When C2H5N3O3 [Cc] (at 1 GPa) is calculated with HSE06+D3(BJ), the calculated min. direct gap is 4.808 eV.
We ran PBEsol on tetragonal Ge3Nb5 (at 10 GPa) and found that its volume per atom is 15.7 Å³/atom.
When NpTe [Pm-3m] is calculated with MACE-MPA-0 (machine-learned potential), the volume per atom is 26.5 Å³/atom.
We ran vdW-DF2 on UO2Br [Cmcm] (+0.8% uniaxial strain along [100]) and found that its maximum atom-resolved spin moment is 1.072 Bohr magnetons, its E_strain is 1.279 meV/atom and its uniaxial stress (+ tensile, − compressive) is 2.393 GPa.
When Fe7Pt [Cmmm] (+2% biaxial strain in the (010) plane) is calculated with PET-OMat-S (machine-learned potential), the E_strain is 9.187 meV/atom and the mean biaxial stress (tension positive) is 5.644 GPa.
When AlCsSe2 [C2/c] is calculated with RS-DDH, the calculated energy band gap is 4.49 eV.
When Ge9Si [I-4] is calculated with HSE06, the E_form is 0.00 eV atom⁻¹.
When Ti2InGe [P4/mmm] is calculated with vdW-DF2, the elastic modulus C44 is 36.04 GPa.